Simulation summary

Crystal; Symmetry; System; Theory; Remark; Surface energy per unit area [J/m²]
orthorhombic Pr2AuP3 (213) surface; No. 62; -; r²SCAN; -; 0.94
tetragonal Be8Sn7GeAs16 (101) surface; No. 82; -; r²SCAN; may be polar; 0.93
UB12; Fm-3m; (331) surface; r²SCAN; -; 3.35
monoclinic Mg4Ga8Sn4AsN15 (001) surface; No. 8; -; r²SCAN; may be polar; 1.66
monoclinic AgMnBr4 (001) surface; No. 14; -; r2SCAN+rVV10; -; 0.12
hexagonal BaPd3Sn2 (30-31) surface; No. 183; -; r²SCAN; -; 0.76
tetragonal Cu2MgSnTe4 (001) surface; No. 121; -; r2SCAN+rVV10; may be polar; 0.88
tetragonal Zr5TaSi4 (211) surface; No. 83; -; r2SCAN+rVV10; -; 2.34
V3BO6; Pnma; (011) surface; r2SCAN+U; -; 1.58
monoclinic NiZr2S4 (100) surface; No. 8; NSP calculation; r²SCAN; may be polar; 0.29
rhombohedral NdZnPO (0001) surface; No. 166; -; r²SCAN; -; 0.52
tetragonal NaDyW2O8 (114) surface; No. 82; -; r²SCAN; -; 0.74
A15 Nb3Si; Pm-3n; (110) surface; r²SCAN; -; 2.18
Y6GaTe3S2; C2/m; (11-1) surface; r2SCAN+rVV10; -; 1.00
trigonal BiGaTeO6 (11-24) surface; No. 163; -; r2SCAN+rVV10; -; 1.10
monoclinic Gd4Si3S12 (11-2) surface; No. 14; -; r²SCAN; perhaps lowered by a distortion; 0.50